Q: What does DFT (PBEsol) give for H-segregated Ir(111)/Ti(0001) coincidence interface (one solute atom per 1.02 nm², matched at 16:13 surface cells, rotated by 13.9°, Ti strained by 2.7% and 2.7%) (remark: not checked against measurements; an idealized interface, with no sites tried inside the Ti; the interface's composition is only metastable; a lower structure may exist)?
A: The E_seg at the most stable segregation site, relative to an interstitial site in bulk Ir (negative if bound) is -1.72 eV.

Q: What does r2SCAN meta-GGA give for H at the coincidence interface of Ir(111) with Ti-terminated TiN(111) (most stable interstitial site, one solute atom per 1.02 nm², matched at 16:13 surface cells, rotated by 13.9°, TiN strained by 0.8% and 0.8%) (remark: not checked against measurements; an idealized interface, with no sites tried inside the TiN)?
A: The solute trapping energy relative to an interstitial site in bulk Ir, negative if trapped is -0.81 eV.

Q: What does RPBE give for solute H at the coherent Ir(111)/Ru(0001) heterointerface (one solute atom per 0.77 nm², matched at 1:1 surface cells, rotated by 0°, Ru strained by 0.5% and 0.5%) (remark: not checked against measurements; an idealized interface, with no sites tried inside the Ru)?
A: The E_seg at the most stable segregation site, relative to an interstitial site in bulk Ir (negative if bound) is -0.33 eV.

Task: estimate the r2SCAN meta-GGA result for Ir (fcc) sigma-9 (221)[11̄0] symmetric tilt boundary containing N (substituting for Ir 0.9 Å from the boundary plane, one solute atom per 0.89 nm²) (remark: this method missed its lab check; the solute relaxes over 1 Å off that site).
Answer: solute trapping energy relative to an interstitial site in bulk Ir, negative if trapped -0.79 eV

Task: estimate the DFT (PBEsol) result for B at the Ir(111)/β-Si₃N₄(0001) coincidence interface (one solute atom per 1.60 nm², matched at 25:3 surface cells, rotated by 30°, Si3N4 strained by 3.2% and 3.2%) (remark: not checked against measurements; an idealized interface, with no sites tried inside the Si3N4).
Answer: E_seg at the most stable segregation site, relative to an interstitial site in bulk Ir (negative if bound) -2.57 eV